At the r²SCAN level, the (10-17) surface of KNaCl2 in R-3m shows a surface formation energy of 0.3 J/m².
At the r²SCAN level, a neutral nickel monovacancy (V_Ni) in Ti-Co-Ni compound TiCoNi2 in Amm2, orthorhombic (Ni-rich) shows a ΔEf of 1.9 eV.
At the r²SCAN level, a (01-18) slab of hafnium zirconium carbide Hf2ZrC2 in R-3m, rhombohedral shows a surface formation energy of 1.9 J/m².
According to HSE, the copper magnesium oxide Cu2MgO4 in I41/amd, tetragonal has a calculated energy gap of 2.5 eV.